Computed values

formula	symmetry	method	shear modulus G [GPa]	Young's modulus [GPa]
LuAl23B48	R-3m	PBEsol	122	302